Relaxed structures from a DFT study of one impact of a neutral 25 eV Br atom on a rearranged form of bare β-Si3N4(0001); incident along the normal, on a line that passes 1.78 Å from N 0.8 Å below the top and 0.46 Å from Si 1.9 Å below the top

They can include metastable forms, forms that only their symmetry keeps from distorting, and reference structures, such as a clean host or a free molecule. Many lattices were held, and may come from another functional. Learned potentials proposed many of the starting structures, and made any amorphous part.

A slab after an impact (1 Br, 18 H, 60 N and 45 Si atoms, net moment 1 μB), relaxed in r2SCAN with the first 60 atoms held:
124
Lattice="-6.5791 11.3953 0 -13.1581 0 0 0 0 21.5" pbc="T T F"
H -2.251 0.976 2
H -6.299 1.361 2
H -11.187 1.461 2
H -8.83 4.775 2
H -12.878 5.159 2
H -4.608 5.26 2
H -15.409 8.573 2
H -6.299 8.957 2
H -11.187 9.058 2
H -8.612 1.866 2.36
H -13.816 2.727 2.36
H -3.89 3.005 2.359
H -15.191 5.664 2.36
H -7.236 6.525 2.36
H -10.469 6.803 2.359
H -8.612 9.463 2.36
H -13.816 10.323 2.36
H -17.048 10.602 2.359
N -4.386 0 3.197
Si -2.672 0.212 3.197
Si -5.427 1.379 3.197
Si -11.638 2.207 3.197
N -13.362 2.392 3.197
N -8.549 2.426 3.197
N -4.406 2.779 3.197
N -10.965 3.798 3.197
Si -9.251 4.011 3.197
Si -12.006 5.177 3.197
Si -5.059 6.006 3.197
N -15.128 6.225 3.197
N -6.782 6.191 3.197
N -10.985 6.577 3.197
N -4.386 7.597 3.197
Si -15.83 7.809 3.197
Si -5.427 8.975 3.197
Si -11.638 9.804 3.197
N -13.362 9.989 3.197
N -8.549 10.023 3.197
N -17.564 10.375 3.197
N -8.772 0 4.649
N -2.173 1.02 4.649
N -11.188 1.372 4.649
N -6.376 1.406 4.649
Si -8.099 1.591 4.649
Si -14.31 2.42 4.649
Si -3.908 3.586 4.649
N -2.193 3.799 4.649
N -8.752 4.818 4.649
N -12.955 5.205 4.649
N -4.609 5.171 4.649
Si -14.678 5.389 4.649
Si -7.731 6.218 4.649
Si -10.487 7.384 4.649
N -8.772 7.597 4.649
N -15.331 8.617 4.649
N -11.188 8.969 4.649
N -6.376 9.003 4.649
Si -8.099 9.188 4.649
Si -14.31 10.017 4.649
Si -17.066 11.183 4.649
Si -2.655 0.218 6.102
Si -5.347 1.313 6.071
Si -11.705 2.181 6.106
N -8.511 2.447 6.118
N -13.403 2.476 6.101
N -4.353 2.74 6.099
N -10.947 3.723 6.083
Si -9.267 4.016 6.059
Si -11.94 5.124 6.069
Si -5.139 5.943 6.13
N -6.825 6.286 6.11
N -10.968 6.576 6.103
N -4.343 7.477 6.106
Si -15.818 7.789 6.07
Si -5.347 8.885 6.066
Si -11.703 9.78 6.124
N -13.4 10.116 6.123
N -17.534 10.338 6.086
N -10.921 11.303 6.108
N -14.999 6.237 6.151
N -8.41 10.053 6.155
N -8.991 5.119 7.314
N -15.543 8.883 7.326
N -2.394 1.284 7.404
N -6.287 1.141 7.498
N -11.488 1.198 7.482
N -4.982 4.922 7.507
N -11.546 8.804 7.522
Si -17.02 11.239 7.544
Si -7.903 1.719 7.592
Si -14.339 2.528 7.564
Si -3.875 3.588 7.589
N -12.744 4.921 7.628
Si -7.785 6.33 7.572
Si -10.456 7.472 7.581
N -6.147 8.708 7.629
Si -14.363 10.116 7.588
Si -14.415 5.509 7.655
Si -7.805 9.336 7.654
N -8.751 0.177 7.787
N -15.318 3.98 7.806
N -8.733 7.81 7.803
Si -12.661 0.411 8.577
Si -6.184 4.16 8.611
Si -12.745 7.986 8.613
N -7.648 3.056 8.673
N -14.22 6.844 8.739
N -7.562 10.679 8.727
Si -11.482 5.182 8.84
Si -18.049 8.979 8.839
Si -8.758 4.393 8.875
Si -15.331 8.179 8.903
Si -1.994 0.672 8.99
N -13.688 1.745 9.008
N -4.812 3.052 9.008
N -7.244 5.487 9.037
N -11.4 6.874 8.974
N -17.937 10.668 8.954
N -13.82 9.287 9.054
N -10.315 4.257 9.497
N -16.894 8.051 9.511
Si -4.581 1.652 9.929
N -3.257 0.754 10.058
Br -6.158 1.316 11.373
